At the r2SCAN+rVV10 level, layered hexagonal (held flat) ZnS with Cd on 25% of the cation sites (stress-free, one quasi-random Zn36Cd12S48 cell) (remark: not checked against measurements) shows an a of 4.045 Å and a c-axis lattice constant of 5.805 Å.

According to r²SCAN, rock salt-type GaN:Li,Si (12.5% Li, 25% Si, relative to all cations) (zero external stress, random alloy modelled by one Ga30Si12Li6N48 SQS) (remark: not checked against measurements) has an a of 4.163 Å.

At the GGA-PBEsol level, oxygen-substituted layered hexagonal Al0.75Sc0.25N, held flat, with O on 6.25% of anion sites and charge-compensating vacancies on 2.08% of cation sites (epitaxially strained to the (0001) plane of the wurtzite phase at -2% biaxial strain, single Al35Sc12N45O3 SQS) (remark: not checked against measurements) shows an a of 3.163 Å and a c-axis lattice constant of 4.554 Å.

At the GGA-PBEsol level, polar orthorhombic (Pca21) HfO2 with Ba on 6.25% of the cation sites and compensating vacancies on 3.12% of the O sites ((111) epitaxial film, +2% biaxial strain, alloy modeled by one Hf30Ba2O62 SQS) (remark: not checked against measurements) shows an a of 5.268 Å, a cell parameter b of 5.064 Å and a c-axis lattice constant of 5.141 Å.

At the HSE level, polar orthorhombic (Pca21) HfO2 with Ca on 3.12% of the cation sites and Mo on 3.12% of the cation sites (stress-free, one quasi-random Hf30CaMoO64 cell) (remark: not checked against measurements) shows an a of 5.259 Å, a cell parameter b of 5.039 Å and a c-axis lattice constant of 5.070 Å.

According to DFT-LDA, perovskite BaZrO3 with 1 La for Ba and 1 Na for Ba in 8 formula units (lowest arrangement found, stress-free, space group P-4m2, pseudocubic axes a ≤ b ≤ c) (remark: not checked against measurements) has a lattice constant a of 4.103 Å, a unit-cell edge length b of 4.103 Å, a c lattice parameter of 4.139 Å, a volume per f.u. of 69.69 Å^3 and a mean metal–anion–metal bridging angle between octahedra of 163.3 °.

According to r²SCAN, Ca-Hf co-doped h-BN-like Al0.75Sc0.25N (8.33% Ca, 8.33% Hf of cation sites), constrained to be planar (zero external stress, random alloy modelled by one Al28Sc12Hf4Ca4N48 SQS) (remark: not checked against measurements) has an a of 3.495 Å and a c-axis lattice constant of 4.374 Å.

According to r²SCAN, rock salt AlN with Ga on 4.17% of the cation sites and La on 4.17% of the cation sites (stress-free, one quasi-random Al44Ga2La2N48 cell) (remark: not checked against measurements) has an a of 4.130 Å.

At the RPBE level, intermetallic Pd3Be (space group Cmcm, #63) shows a lattice constant a of 2.9274 Å, a cell parameter along the b axis of 9.6866 Å and a c lattice constant of 7.7552 Å.

According to r2SCAN+rVV10, layered hexagonal (held flat) GaN with Be on 4.17% of the cation sites and Sn on 4.17% of the cation sites (stress-free, one quasi-random Ga44Be2Sn2N48 cell) (remark: not checked against measurements) has an a of 3.292 Å and a c-axis lattice constant of 4.757 Å.

According to GGA-PBEsol, rock salt-type GaN:Li,Ta (4.17% Li, 4.17% Ta, relative to all cations) (zero external stress, random alloy modelled by one Ga44Li2Ta2N48 SQS) (remark: not checked against measurements) has an a of 4.236 Å.

At the GGA-PBEsol level, the zinc oxide ZnO (space group P63mc, #186) (wurtzite, at a fixed hydrostatic pressure of 4 GPa) shows a lattice constant a of 3.203 Å and a c lattice constant of 5.171 Å.

At the DFT-LDA level, Be-Hf co-doped h-BN-like GaN (8.33% Be, 8.33% Hf of cation sites), constrained to be planar (zero external stress, random alloy modelled by one Ga40Be4Hf4N48 SQS) (remark: not checked against measurements) shows an a of 3.274 Å and a c-axis lattice constant of 4.700 Å.

According to DFT-LDA, orthorhombic Pca2_1 ZrO2 with La and Sc on 3.12% and 3.12% of the cation sites and compensating V_O on 1.56% of the O sites (zero external stress, random alloy modelled by one Zr30LaScO63 SQS) (remark: not checked against measurements) has an a of 5.219 Å, a cell parameter b of 5.022 Å and a c-axis lattice constant of 5.052 Å.

According to DFT-LDA, anatase TiO2 with 1 Dy for Ti and 1 Ta for Ti in 16 formula units (lowest arrangement found, stress-free, space group P1, the ideal anatase cell's axes a ≤ b) (remark: not checked against measurements) has a lattice constant a of 3.768 Å, a unit-cell edge length b of 3.773 Å, a c lattice parameter of 9.661 Å, a volume per f.u. of 34.34 Å^3 and a greatest deviation of any interaxial angle from 90° of 0.5 °.

According to GGA-PBEsol, Sr/Zr co-doped zinc-blende GaN (12.5% Sr and 12.5% Zr, as fractions of cation sites) (zero external stress, random alloy modelled by one Ga36Sr6Zr6N48 SQS) (remark: not checked against measurements) has an a of 4.678 Å.

According to GGA-PBEsol, ZnO in the flat-layer P6_3/mmc-type hexagonal structure (planarity imposed), cation sites 2.08% occupied by Sn and 2.08% vacant for charge neutrality (zero external stress, random alloy modelled by one Zn46SnO48 SQS) (remark: not checked against measurements) has an a of 3.410 Å and a c-axis lattice constant of 4.511 Å.

At the r²SCAN level, Hf0.5Zr0.5O2:(Y,P) in the polar Pca2₁ phase, on 6.25% and 6.25% of cation sites respectively (zero external stress, random alloy modelled by one Hf14Zr14Y2P2O64 SQS) (remark: not checked against measurements) shows an a of 5.311 Å, a cell parameter b of 5.064 Å and a c-axis lattice constant of 5.104 Å.

At the DFT-LDA level, rock salt-type ZnO:Na,Al (25% Na, 25% Al, relative to all cations) (zero external stress, random alloy modelled by one Zn24Na12Al12O48 SQS) (remark: not checked against measurements) shows an a of 4.208 Å.

According to r2SCAN+rVV10, Si-doped zinc-blende Zn0.67Mg0.33O (2.08% of cation sites) with 2.08% compensating cation vacancies (zero external stress, random alloy modelled by one Zn30Mg16SiO48 SQS) (remark: not checked against measurements) has an a of 4.537 Å.

According to r²SCAN, polar orthorhombic (Pca21) HfO2 with La on 6.25% of the cation sites and P on 6.25% of the cation sites (stress-free, one quasi-random Hf28La2P2O64 cell) (remark: not checked against measurements; the polar phase is strongly distorted) has an a of 5.308 Å, a cell parameter b of 5.092 Å and a c-axis lattice constant of 5.134 Å.

According to r2SCAN+rVV10, polar orthorhombic (Pca21) Hf0.25Zr0.75O2 with Ga on 12.5% of the cation sites and compensating vacancies on 3.12% of the O sites (zero external stress, random alloy modelled by one Zr21Hf7Ga4O62 SQS) (remark: not checked against measurements; the polar phase is strongly distorted) has an a of 5.258 Å, a cell parameter b of 5.028 Å and a c-axis lattice constant of 5.070 Å.

According to HSE, polar orthorhombic (Pca21) HfO2 with Ba on 6.25% of the cation sites and Ta on 12.5% of the cation sites (stress-free, one quasi-random Hf26Ta4Ba2O64 cell) (remark: not checked against measurements) has an a of 5.292 Å, a cell parameter b of 5.077 Å and a c-axis lattice constant of 5.091 Å.

According to RPBE, α-WB (space group I41/amd) has a lattice constant a of 3.1558 Å and a c lattice constant of 17.0566 Å. Measurements on WB (I41/amd) find a = 3.115, c = 16.92 Å (α-MoB type, tetragonal).